Simulation summary

Calculations on Ge2O3 (R-3) with HSE06 yield a calculated band gap of 4.0 eV.